rev-vdW-DF2//r2SCAN+rVV10 gives NO adsorbed at the a-Al₂O₃ surface with an F density of 7.2 per nm² (0.90 intact molecules per nm²) (remark: not checked against measurements; one small patch, and a learned potential made the glass; the surface is metastable, as it has a lower form) an adsorption energy (negative if bound) of -0.48 eV.

rev-vdW-DF2//r2SCAN+rVV10 predicts that adsorbed SO₂ on alpha-quartz SiO₂(0001), 9.7 geminal SiOH/nm² (0.70 intact molecules per nm²) (remark: the same calculation in r2SCAN+rVV10 missed its lab check) has an adsorption energy (negative if bound) of -0.30 eV.